Relaxed structures from a DFT study of Rh on Ni's site at the 1/2⟨110⟩ edge dislocation in Ni (Fm-3m)

They can include metastable forms and reference structures, such as a clean host or a free molecule. Learned potentials proposed many of the starting structures, and made any amorphous part.

The defect in the dipole's cell (Ni743Rh, net moment 478.5 μB), relaxed in RPBE with the first 500 atoms held:
744
Lattice="39.1815 0 0 0.065 24.6281 2.177 0 0 8.7077" pbc="T T T"
Ni 5.108 1.244 0.644
Ni 7.734 1.296 0.631
Ni 10.379 1.299 0.629
Ni 13.014 1.258 0.639
Ni 31.193 6.863 0.636
Ni 33.701 6.915 0.635
Ni 36.202 7.001 0.634
Ni 38.684 7.111 0.64
Ni 26.06 0.731 0.725
Ni 28.665 0.705 0.728
Ni 31.269 0.728 0.726
Ni 23.46 0.802 0.715
Ni 33.866 0.796 0.716
Ni 20.858 0.911 0.698
Ni 36.464 0.9 0.699
Ni 18.248 1.038 0.679
Ni 39.068 1.021 0.682
Ni 2.495 1.144 0.663
Ni 15.633 1.165 0.658
Ni 1.95 7.242 0.672
Ni 16.267 7.271 0.694
Ni 4.35 7.377 0.751
Ni 13.881 7.39 0.792
Ni 6.726 7.414 0.866
Ni 9.112 7.386 0.933
Ni 11.504 7.396 0.901
Ni 17.029 3.124 1.344
Ni 3.725 3.226 1.322
Ni 14.4 3.247 1.309
Ni 6.372 3.305 1.284
Ni 9.052 3.316 1.261
Ni 11.738 3.307 1.273
Ni 24.807 2.797 1.403
Ni 27.382 2.752 1.409
Ni 29.956 2.751 1.409
Ni 32.53 2.794 1.404
Ni 22.227 2.881 1.39
Ni 35.106 2.874 1.392
Ni 19.637 2.994 1.37
Ni 37.691 2.981 1.375
Ni 1.107 3.103 1.352
Ni 32.411 8.943 1.363
Ni 34.887 9.013 1.372
Ni 37.35 9.117 1.386
Ni 0.614 9.246 1.412
Ni 34.765 15.207 1.408
Ni 3.046 9.382 1.454
Ni 15.171 9.404 1.471
Ni 5.475 9.473 1.51
Ni 12.743 9.474 1.529
Ni 37.196 15.342 1.452
Ni 0.458 15.472 1.48
Ni 2.919 15.581 1.495
Ni 5.393 15.655 1.505
Ni 7.874 15.692 1.512
Ni 10.355 15.694 1.513
Ni 12.835 15.663 1.506
Ni 7.901 9.487 1.557
Ni 10.321 9.48 1.565
Ni 7.706 5.32 1.839
Ni 10.4 5.315 1.826
Ni 4.979 5.29 1.928
Ni 13.115 5.297 1.888
Ni 18.449 5.08 2.047
Ni 2.304 5.186 2.016
Ni 15.824 5.208 1.991
Ni 26.131 4.813 2.101
Ni 28.675 4.793 2.104
Ni 31.219 4.811 2.102
Ni 23.583 4.872 2.093
Ni 33.765 4.868 2.095
Ni 21.026 4.964 2.076
Ni 36.318 4.956 2.081
Ni 38.884 5.065 2.058
Ni 33.618 11.035 2.101
Ni 36.073 11.129 2.122
Ni 38.519 11.255 2.146
Ni 6.521 23.87 2.143
Ni 9.123 23.899 2.14
Ni 11.729 23.88 2.143
Ni 1.777 11.389 2.175
Ni 4.22 11.498 2.208
Ni 13.998 11.509 2.219
Ni 6.668 11.551 2.242
Ni 35.863 17.345 2.189
Ni 38.304 17.478 2.225
Ni 1.602 17.592 2.234
Ni 4.101 17.68 2.233
Ni 6.608 17.737 2.232
Ni 11.627 17.743 2.233
Ni 9.118 17.758 2.233
Ni 30.05 23.306 2.238
Ni 32.679 23.351 2.227
Ni 35.293 23.446 2.207
Ni 37.903 23.568 2.189
Ni 1.325 23.69 2.171
Ni 16.931 23.709 2.169
Ni 3.924 23.797 2.155
Ni 14.329 23.814 2.152
Ni 9.111 11.559 2.261
Ni 11.552 11.55 2.251
Ni 1.19 1.083 2.85
Ni 16.941 1.103 2.846
Ni 3.801 1.199 2.83
Ni 14.324 1.217 2.825
Ni 6.419 1.277 2.813
Ni 9.055 1.302 2.806
Ni 11.7 1.285 2.81
Ni 29.938 6.85 2.813
Ni 32.447 6.885 2.813
Ni 34.953 6.954 2.812
Ni 37.446 7.053 2.812
Ni 0.732 7.174 2.829
Ni 17.476 7.196 2.843
Ni 34.812 13.142 2.85
Ni 27.362 0.712 2.904
Ni 29.968 0.711 2.905
Ni 24.76 0.761 2.898
Ni 32.568 0.757 2.899
Ni 35.164 0.845 2.885
Ni 22.16 0.853 2.884
Ni 19.554 0.973 2.865
Ni 37.765 0.959 2.868
Ni 3.156 7.313 2.882
Ni 15.07 7.342 2.914
Ni 37.253 13.266 2.881
Ni 0.512 13.399 2.909
Ni 2.961 13.516 2.931
Ni 5.305 19.762 2.947
Ni 7.85 19.805 2.942
Ni 10.393 19.809 2.942
Ni 12.938 19.773 2.947
Ni 5.539 7.412 2.986
Ni 12.693 7.405 3.028
Ni 5.42 13.593 2.951
Ni 7.882 13.627 2.967
Ni 10.342 13.628 2.97
Ni 12.802 13.6 2.956
Ni 36.792 19.465 3.01
Ni 0.195 19.583 2.977
Ni 2.755 19.685 2.958
Ni 7.917 7.398 3.088
Ni 10.31 7.385 3.107
Ni 34.149 19.347 3.078
Ni 7.709 3.316 3.446
Ni 10.396 3.313 3.439
Ni 38.988 3.041 3.541
Ni 18.335 3.058 3.535
Ni 2.413 3.166 3.515
Ni 15.718 3.189 3.505
Ni 5.044 3.275 3.48
Ni 13.074 3.287 3.467
Ni 33.65 8.973 3.544
Ni 28.669 2.746 3.586
Ni 23.518 2.835 3.574
Ni 26.095 2.769 3.584
Ni 31.243 2.767 3.585
Ni 33.817 2.83 3.576
Ni 20.934 2.935 3.558
Ni 36.397 2.925 3.561
Ni 36.121 9.061 3.555
Ni 38.576 9.179 3.574
Ni 1.832 9.315 3.608
Ni 35.98 15.273 3.609
Ni 38.416 15.409 3.645
Ni 3.975 21.765 3.647
Ni 6.55 21.832 3.638
Ni 11.697 21.841 3.638
Ni 14.274 21.78 3.647
Ni 9.123 21.859 3.636
Ni 4.26 9.437 3.658
Ni 13.957 9.45 3.677
Ni 6.689 9.487 3.714
Ni 9.111 9.482 3.743
Ni 11.531 9.481 3.729
Ni 1.686 15.53 3.666
Ni 4.155 15.623 3.677
Ni 6.633 15.678 3.686
Ni 9.115 15.697 3.69
Ni 11.595 15.683 3.687
Ni 32.739 21.32 3.747
Ni 35.373 21.423 3.711
Ni 37.983 21.548 3.684
Ni 1.394 21.666 3.663
Ni 9.055 5.318 4.001
Ni 11.751 5.312 4.023
Ni 6.346 5.315 4.052
Ni 14.48 5.262 4.12
Ni 19.742 5.019 4.241
Ni 37.598 5.008 4.248
Ni 0.997 5.125 4.218
Ni 17.145 5.144 4.201
Ni 3.63 5.245 4.156
Ni 24.858 4.838 4.275
Ni 27.404 4.798 4.28
Ni 29.947 4.797 4.28
Ni 32.491 4.835 4.277
Ni 22.306 4.915 4.263
Ni 35.04 4.909 4.266
Ni 34.847 11.077 4.288
Ni 37.297 11.19 4.31
Ni 0.557 11.322 4.337
Ni 34.66 17.274 4.329
Ni 2.625 23.747 4.339
Ni 5.222 23.839 4.325
Ni 15.63 23.765 4.337
Ni 7.821 23.89 4.318
Ni 10.426 23.895 4.318
Ni 13.029 23.852 4.323
Ni 2.998 11.449 4.368
Ni 5.444 11.532 4.402
Ni 12.774 11.536 4.413
Ni 7.89 11.559 4.431
Ni 10.331 11.557 4.436
Ni 37.078 17.414 4.389
Ni 0.359 17.538 4.409
Ni 2.849 17.64 4.411
Ni 5.354 17.713 4.409
Ni 12.881 17.723 4.41
Ni 7.863 17.752 4.409
Ni 10.373 17.755 4.41
Ni 31.367 23.322 4.411
Ni 33.986 23.393 4.394
Ni 36.598 23.506 4.375
Ni 18.234 23.647 4.355
Ni 39.206 23.63 4.357
Ni 18.248 1.038 5.032
Ni 39.068 1.021 5.036
Ni 2.495 1.144 5.017
Ni 5.109 1.244 4.998
Ni 15.633 1.165 5.012
Ni 7.734 1.296 4.985
Ni 10.379 1.299 4.983
Ni 13.014 1.258 4.993
Ni 31.193 6.863 4.99
Ni 33.701 6.915 4.989
Ni 36.202 7.001 4.988
Ni 38.684 7.111 4.994
Ni 1.95 7.242 5.026
Ni 16.267 7.271 5.048
Ni 36.033 13.2 5.043
Ni 26.06 0.731 5.079
Ni 28.665 0.706 5.082
Ni 31.269 0.728 5.08
Ni 23.46 0.802 5.069
Ni 33.866 0.796 5.069
Ni 20.858 0.911 5.052
Ni 36.464 0.9 5.053
Ni 4.35 7.376 5.105
Ni 13.881 7.39 5.146
Ni 38.473 13.333 5.073
Ni 1.735 13.461 5.097
Ni 4.189 13.56 5.118
Ni 6.651 13.615 5.137
Ni 9.112 13.63 5.148
Ni 11.572 13.618 5.142
Ni 1.477 19.636 5.143
Ni 4.031 19.727 5.128
Ni 14.212 19.741 5.128
Ni 6.578 19.788 5.12
Ni 9.122 19.812 5.119
Ni 11.665 19.796 5.121
Ni 6.726 7.414 5.22
Ni 35.48 19.403 5.214
Ni 38.089 19.525 5.168
Ni 9.112 7.386 5.287
Ni 11.504 7.395 5.255
Ni 6.372 3.305 5.638
Ni 9.051 3.316 5.615
Ni 11.738 3.307 5.626
Ni 22.227 2.881 5.744
Ni 35.106 2.874 5.746
Ni 19.637 2.994 5.724
Ni 37.691 2.981 5.728
Ni 1.107 3.103 5.706
Ni 17.029 3.124 5.698
Ni 3.725 3.226 5.675
Ni 14.4 3.247 5.663
Ni 32.411 8.943 5.716
Ni 34.887 9.013 5.726
Ni 37.35 9.117 5.739
Ni 24.807 2.797 5.757
Ni 27.382 2.752 5.762
Ni 29.956 2.751 5.763
Ni 32.53 2.794 5.758
Ni 0.614 9.246 5.765
Ni 3.046 9.382 5.808
Ni 15.171 9.404 5.825
Ni 34.765 15.207 5.761
Ni 37.196 15.342 5.806
Ni 0.458 15.472 5.834
Ni 2.919 15.581 5.849
Ni 0.1 21.609 5.85
Ni 2.686 21.719 5.832
Ni 15.564 21.736 5.831
Ni 5.263 21.803 5.819
Ni 12.985 21.815 5.818
Ni 7.837 21.851 5.813
Ni 10.41 21.855 5.814
Ni 5.475 9.473 5.864
Ni 7.901 9.487 5.911
Ni 10.321 9.48 5.919
Ni 12.743 9.474 5.883
Ni 5.393 15.655 5.858
Ni 7.874 15.692 5.866
Ni 10.355 15.694 5.867
Ni 12.835 15.663 5.86
Ni 34.06 21.365 5.905
Ni 36.681 21.485 5.874
Ni 7.706 5.32 6.193
Ni 10.4 5.315 6.18
Ni 13.115 5.297 6.241
Ni 15.824 5.208 6.345
Ni 4.98 5.29 6.282
Ni 23.583 4.872 6.447
Ni 33.765 4.868 6.449
Ni 21.026 4.964 6.43
Ni 36.318 4.956 6.435
Ni 18.449 5.08 6.401
Ni 38.884 5.065 6.412
Ni 2.304 5.186 6.37
Ni 26.131 4.813 6.455
Ni 28.675 4.793 6.458
Ni 31.219 4.811 6.456
Ni 33.618 11.035 6.455
Ni 36.073 11.129 6.476
Ni 38.519 11.255 6.5
Ni 1.777 11.389 6.529
Ni 35.863 17.345 6.543
Ni 37.903 23.568 6.542
Ni 1.325 23.69 6.525
Ni 16.931 23.709 6.523
Ni 3.924 23.797 6.508
Ni 14.329 23.814 6.506
Ni 6.521 23.87 6.497
Ni 9.123 23.899 6.494
Ni 11.729 23.88 6.496
Ni 4.22 11.498 6.562
Ni 13.998 11.509 6.572
Ni 6.668 11.551 6.596
Ni 9.111 11.559 6.614
Ni 11.552 11.55 6.605
Ni 38.304 17.478 6.579
Ni 1.602 17.592 6.588
Ni 4.101 17.68 6.587
Ni 6.608 17.737 6.586
Ni 11.627 17.743 6.587
Ni 9.118 17.758 6.587
Ni 30.05 23.306 6.592
Ni 32.679 23.351 6.581
Ni 35.293 23.446 6.561
Ni 35.164 0.845 7.239
Ni 22.16 0.853 7.238
Ni 19.554 0.973 7.219
Ni 37.765 0.959 7.222
Ni 1.19 1.083 7.204
Ni 16.941 1.103 7.2
Ni 3.801 1.199 7.184
Ni 14.324 1.217 7.179
Ni 6.419 1.277 7.167
Ni 9.056 1.302 7.16
Ni 11.699 1.285 7.164
Ni 29.938 6.85 7.167
Ni 32.447 6.885 7.167
Ni 34.953 6.954 7.166
Ni 37.446 7.053 7.167
Ni 0.732 7.174 7.183
Ni 17.476 7.196 7.197
Ni 3.156 7.313 7.236
Ni 34.812 13.142 7.204
Ni 37.253 13.266 7.235
Ni 27.362 0.712 7.258
Ni 29.968 0.711 7.259
Ni 24.76 0.761 7.252
Ni 32.568 0.757 7.253
Ni 15.07 7.342 7.268
Ni 5.539 7.412 7.34
Ni 0.512 13.399 7.263
Ni 2.961 13.516 7.285
Ni 5.42 13.593 7.305
Ni 7.882 13.627 7.321
Ni 10.342 13.628 7.324
Ni 12.802 13.6 7.31
Ni 0.195 19.583 7.331
Ni 2.755 19.685 7.312
Ni 5.305 19.762 7.3
Ni 7.85 19.805 7.296
Ni 10.393 19.809 7.296
Ni 12.938 19.773 7.301
Ni 7.917 7.398 7.442
Ni 12.694 7.405 7.382
Ni 34.149 19.347 7.432
Ni 36.792 19.465 7.364
Ni 10.31 7.385 7.461
Ni 5.044 3.275 7.834
Ni 7.709 3.316 7.8
Ni 10.396 3.314 7.793
Ni 13.074 3.287 7.821
Ni 28.669 2.746 7.94
Ni 23.518 2.835 7.928
Ni 26.095 2.769 7.938
Ni 31.243 2.767 7.939
Ni 33.817 2.83 7.93
Ni 20.934 2.935 7.912
Ni 36.397 2.925 7.915
Ni 38.988 3.041 7.895
Ni 18.335 3.058 7.889
Ni 2.413 3.167 7.869
Ni 15.718 3.19 7.859
Ni 33.65 8.973 7.898
Ni 36.121 9.061 7.909
Ni 38.576 9.179 7.928
Ni 1.832 9.315 7.962
Ni 4.26 9.437 8.012
Ni 13.957 9.45 8.031
Ni 35.98 15.273 7.963
Ni 38.416 15.409 7.999
Ni 1.686 15.53 8.02
Ni 4.155 15.623 8.031
Ni 6.633 15.678 8.04
Ni 9.115 15.697 8.045
Ni 11.595 15.683 8.042
Ni 37.984 21.548 8.038
Ni 1.394 21.666 8.017
Ni 3.975 21.765 8.001
Ni 6.55 21.832 7.992
Ni 11.697 21.841 7.992
Ni 14.274 21.78 8.001
Ni 9.123 21.859 7.99
Ni 6.689 9.487 8.068
Ni 9.111 9.482 8.098
Ni 11.531 9.481 8.083
Ni 32.739 21.32 8.101
Ni 35.373 21.423 8.065
Ni 6.346 5.315 8.406
Ni 9.054 5.318 8.355
Ni 11.751 5.312 8.377
Ni 3.63 5.245 8.51
Ni 14.48 5.262 8.474
Ni 24.858 4.838 8.629
Ni 27.404 4.798 8.634
Ni 29.947 4.797 8.635
Ni 32.491 4.835 8.631
Ni 22.306 4.915 8.617
Ni 35.04 4.909 8.62
Ni 19.742 5.019 8.595
Ni 37.598 5.008 8.602
Ni 0.997 5.125 8.572
Ni 17.145 5.144 8.556
Ni 34.847 11.077 8.642
Ni 37.297 11.19 8.664
Ni 0.557 11.322 8.691
Ni 2.998 11.449 8.722
Ni 34.66 17.274 8.683
Ni 37.078 17.414 8.743
Ni 33.986 23.393 8.749
Ni 36.598 23.506 8.729
Ni 18.234 23.647 8.709
Ni 39.206 23.63 8.711
Ni 2.625 23.747 8.694
Ni 5.222 23.839 8.679
Ni 15.63 23.765 8.691
Ni 7.821 23.89 8.672
Ni 10.426 23.895 8.672
Ni 13.029 23.852 8.677
Ni 5.444 11.532 8.757
Ni 12.774 11.536 8.767
Ni 7.89 11.559 8.785
Ni 10.331 11.557 8.79
Ni 0.359 17.538 8.763
Ni 2.85 17.64 8.765
Ni 5.354 17.713 8.763
Ni 12.881 17.723 8.764
Ni 7.863 17.752 8.763
Ni 10.373 17.755 8.764
Ni 31.367 23.322 8.765
Ni 36.033 13.2 9.397
Ni 38.473 13.333 9.427
Ni 1.735 13.461 9.452
Ni 4.189 13.56 9.472
Ni 6.651 13.615 9.491
Ni 9.112 13.63 9.502
Ni 11.572 13.618 9.496
Ni 38.089 19.525 9.522
Ni 1.477 19.636 9.497
Ni 4.031 19.727 9.482
Ni 14.212 19.741 9.482
Ni 6.578 19.788 9.475
Ni 9.121 19.812 9.473
Ni 11.665 19.796 9.475
Ni 35.48 19.403 9.569
Ni 36.681 21.485 10.228
Ni 0.1 21.609 10.204
Ni 2.686 21.719 10.186
Ni 15.564 21.736 10.185
Ni 5.263 21.803 10.173
Ni 12.985 21.815 10.173
Ni 7.837 21.851 10.168
Ni 10.41 21.855 10.168
Ni 34.06 21.365 10.259
Ni 28.683 6.846 0.636
Ni 23.667 6.918 0.637
Ni 26.174 6.864 0.637
Ni 21.171 7.008 0.637
Ni 18.698 7.127 0.649
Ni 24.97 8.944 1.366
Ni 27.45 8.912 1.357
Ni 29.93 8.911 1.356
Ni 22.497 9.017 1.377
Ni 20.039 9.13 1.393
Ni 17.599 9.268 1.423
Ni 25.086 15.132 1.38
Ni 32.34 15.127 1.352
Ni 22.624 15.22 1.427
Ni 20.198 15.357 1.45
Ni 17.76 15.49 1.479
Ni 15.304 15.596 1.495
Ni 28.711 17.221 1.935
Ni 26.321 17.204 1.985
Ni 31.096 17.195 1.989
Ni 23.775 11.031 2.111
Ni 26.235 10.988 2.085
Ni 28.696 10.973 2.075
Ni 31.157 10.986 2.083
Ni 21.321 11.139 2.127
Ni 23.939 17.232 2.091
Ni 33.47 17.216 2.102
Ni 18.878 11.272 2.151
Ni 16.44 11.409 2.182
Ni 21.541 17.36 2.181
Ni 19.103 17.495 2.224
Ni 16.628 17.609 2.233
Ni 14.132 17.694 2.233
Ni 27.405 23.309 2.238
Ni 24.772 23.358 2.226
Ni 22.152 23.458 2.208
Ni 19.537 23.585 2.188
Ni 24.92 6.886 2.814
Ni 27.428 6.851 2.813
Ni 22.417 6.959 2.813
Ni 19.93 7.064 2.817
Ni 27.482 13.047 2.79
Ni 29.922 13.045 2.789
Ni 25.037 13.068 2.822
Ni 32.366 13.067 2.815
Ni 22.586 13.148 2.856
Ni 20.145 13.278 2.882
Ni 17.706 13.417 2.91
Ni 15.259 13.531 2.934
Ni 20.638 19.48 3.017
Ni 18.049 19.601 2.98
Ni 15.487 19.702 2.958
Ni 23.294 19.361 3.089
Ni 26.022 19.298 3.186
Ni 28.722 19.289 3.221
Ni 31.426 19.288 3.183
Ni 26.21 8.923 3.538
Ni 28.69 8.907 3.532
Ni 31.171 8.922 3.535
Ni 26.294 15.123 3.506
Ni 28.708 15.123 3.48
Ni 31.126 15.117 3.502
Ni 23.733 8.973 3.55
Ni 21.266 9.07 3.56
Ni 18.816 9.196 3.582
Ni 16.384 9.34 3.622
Ni 23.854 15.165 3.554
Ni 33.552 15.156 3.557
Ni 21.413 15.284 3.603
Ni 18.984 15.424 3.643
Ni 16.536 15.546 3.665
Ni 14.07 15.634 3.678
Ni 24.708 21.332 3.747
Ni 22.065 21.434 3.713
Ni 19.451 21.564 3.686
Ni 16.856 21.684 3.663
Ni 27.382 21.294 3.78
Ni 30.069 21.289 3.779
Ni 27.511 17.218 4.124
Ni 29.904 17.212 4.127
Ni 25.127 17.206 4.206
Ni 32.282 17.19 4.22
Ni 25.005 11.007 4.273
Ni 27.467 10.976 4.254
Ni 29.927 10.975 4.253
Ni 32.388 11.005 4.268
Ni 22.546 11.082 4.293
Ni 20.097 11.201 4.314
Ni 17.659 11.342 4.343
Ni 22.742 17.282 4.311
Ni 15.219 11.466 4.377
Ni 20.329 17.426 4.383
Ni 17.871 17.555 4.407
Ni 15.383 17.655 4.41
Ni 26.086 23.328 4.41
Ni 28.728 23.303 4.416
Ni 23.462 23.402 4.394
Ni 20.845 23.518 4.375
Ni 28.683 6.845 4.989
Ni 23.667 6.918 4.991
Ni 26.174 6.863 4.99
Ni 21.17 7.007 4.99
Ni 18.697 7.126 5.002
Ni 28.704 13.044 4.962
Ni 23.811 13.099 5.01
Ni 26.263 13.053 4.977
Ni 31.144 13.05 4.976
Ni 33.59 13.096 5.009
Ni 21.362 13.206 5.042
Ni 18.924 13.347 5.073
Ni 16.483 13.478 5.099
Ni 14.03 13.571 5.122
Ni 16.767 19.654 5.144
Ni 21.959 19.414 5.222
Ni 19.34 19.541 5.172
Ni 24.664 19.33 5.313
Ni 32.792 19.306 5.309
Ni 27.378 19.293 5.39
Ni 30.07 19.286 5.389
Ni 24.971 8.943 5.719
Ni 27.452 8.907 5.71
Ni 29.931 8.91 5.71
Ni 22.497 9.016 5.73
Ni 20.037 9.125 5.745
Ni 25.083 15.138 5.68
Ni 27.504 15.123 5.663
Ni 29.918 15.119 5.662
Ni 32.339 15.127 5.704
Ni 22.622 15.217 5.729
Ni 17.598 9.267 5.777
Ni 20.197 15.354 5.802
Ni 17.76 15.489 5.832
Ni 15.304 15.595 5.848
Ni 26.044 21.308 5.944
Ni 31.409 21.296 5.942
Ni 23.383 21.377 5.906
Ni 20.757 21.497 5.875
Ni 18.152 21.626 5.851
Ni 28.727 21.29 5.961
Ni 26.319 17.212 6.332
Ni 28.709 17.221 6.288
Ni 31.096 17.195 6.342
Ni 26.24 10.978 6.436
Ni 28.698 10.971 6.428
Ni 31.158 10.985 6.437
Ni 23.936 17.256 6.425
Ni 23.775 11.032 6.458
Ni 21.315 11.126 6.477
Ni 18.877 11.27 6.504
Ni 16.44 11.409 6.536
Ni 33.47 17.216 6.456
Ni 21.539 17.355 6.533
Ni 19.539 23.583 6.541
Ni 19.104 17.493 6.576
Ni 16.628 17.608 6.587
Ni 14.132 17.694 6.587
Ni 27.406 23.311 6.592
Ni 24.772 23.359 6.58
Ni 22.153 23.457 6.561
Ni 27.488 13.043 7.143
Ni 29.925 13.044 7.142
Ni 27.428 6.85 7.167
Ni 24.92 6.886 7.168
Ni 22.417 6.958 7.167
Ni 19.93 7.063 7.171
Ni 25.049 13.047 7.163
Ni 22.573 13.121 7.198
Ni 32.368 13.066 7.169
Ni 20.14 13.274 7.235
Ni 17.704 13.416 7.264
Ni 15.257 13.53 7.288
Ni 18.05 19.6 7.333
Ni 15.488 19.702 7.312
Ni 23.293 19.372 7.44
Ni 20.642 19.479 7.37
Ni 26.024 19.306 7.539
Ni 31.426 19.288 7.537
Ni 28.723 19.289 7.575
Ni 28.723 15.122 7.834
Ni 26.21 8.922 7.891
Ni 28.69 8.906 7.886
Ni 31.171 8.922 7.89
Ni 23.733 8.973 7.902
Ni 21.265 9.067 7.914
Ni 18.817 9.196 7.936
Ni 26.323 15.124 7.853
Ni 31.133 15.117 7.856
Rh 23.854 15.169 7.909
Ni 33.554 15.156 7.911
Ni 16.384 9.34 7.976
Ni 21.381 15.287 7.962
Ni 18.969 15.426 7.997
Ni 16.529 15.547 8.019
Ni 14.069 15.634 8.032
Ni 19.451 21.564 8.038
Ni 16.856 21.684 8.017
Ni 24.708 21.334 8.103
Ni 27.384 21.295 8.135
Ni 30.07 21.289 8.133
Ni 22.065 21.438 8.068
Ni 27.52 17.218 8.476
Ni 29.908 17.212 8.48
Ni 25.006 11.002 8.626
Ni 27.466 10.976 8.609
Ni 29.926 10.975 8.608
Ni 32.388 11.004 8.622
Ni 22.545 11.076 8.648
Ni 25.147 17.236 8.571
Ni 32.284 17.19 8.575
Ni 20.098 11.202 8.669
Ni 17.659 11.342 8.697
Ni 15.22 11.466 8.731
Ni 22.733 17.316 8.68
Ni 20.323 17.431 8.739
Ni 23.461 23.403 8.748
Ni 20.844 23.52 8.728
Ni 17.867 17.555 8.761
Ni 15.381 17.655 8.764
Ni 26.086 23.328 8.764
Ni 28.728 23.304 8.771
Ni 28.703 13.044 9.316
Ni 26.263 13.052 9.333
Ni 31.144 13.05 9.33
Ni 23.811 13.08 9.381
Ni 33.59 13.096 9.364
Ni 21.363 13.208 9.4
Ni 18.926 13.349 9.428
Ni 16.483 13.479 9.453
Ni 14.031 13.571 9.476
Ni 19.338 19.543 9.526
Ni 16.766 19.655 9.498
Ni 21.95 19.432 9.582
Ni 24.648 19.328 9.674
Ni 27.373 19.29 9.744
Ni 30.069 19.286 9.743
Ni 32.792 19.307 9.663
Ni 27.504 15.122 10.017
Ni 29.918 15.119 10.017
Ni 20.751 21.504 10.231
Ni 18.151 21.627 10.204
Ni 26.042 21.305 10.298
Ni 28.725 21.289 10.315
Ni 31.408 21.296 10.296
Ni 23.381 21.38 10.262
